Computed values

| formula | symmetry | case | functional | remark | total spin magnetic moment of the cell [μB] | max. atomic spin moment ms [μB] |
|---|---|---|---|---|---|---|
| Cl₃CoNa | Cmcm | Ca replacing Na, substituted fraction x = 1/6 | GGA-PBEsol | - | 17 | 2.388 |
| BeZnO2 | I-42d | Cu substituting for Be, 1 in 8 | PBE+U | - | 1 | 0.552 |
| Ga₃InSSe₃ | P3m1 | Ge replacing Ga (next to 1 In and 3 Se), substituted fraction x = 1/12 | LDA | doubtful | 0.004 | 0.001 |
| As₂GaIn₂P | Imm2 | Ti replacing In (next to 4 As), substituted fraction x = 1/10 | GGA-PBE | doubtful: the moment doesn't fit the electron count, so bands are partly filled on this k-mesh | 0.750 | 0.601 |
| GeSi₂Sn | Pmm2 | vanadium replacing Si (next to 2 Si and 2 Sn), biaxial ε∥ = -2.4% on (001) ≡ {001}_tet, doping level 1/16 | GGA-PBEsol | doubtful: the moment doesn't fit the electron count, so bands are partly filled on this k-mesh | 2.192 | 1.867 |
| β-N₄Si₃ | - | O replacing N (site 2 of 2), doped with 3.12% oxygen | GGA-PBEsol | doubtful | 0.035 | 0.001 |
| MoSe₈W₃ | Imm2 | In replacing W (site 2 of 2), substituted fraction x = 1/6 | optB88-vdW | doubtful | 0.348 | 0.075 |
| GeN₈Si₅ | Pm | neutral Si-site vacancy (site 1 of 5), 28-atom supercell | GGA-PBEsol | doubtful: the moment doesn't fit the electron count, so bands are partly filled on this k-mesh | 3.518 | 0.358 |